When a (001) slab of PdIn (P2₁3, #198) (5.2 Å film) is calculated with r2SCAN, the E_surf is 1.0 J m-2.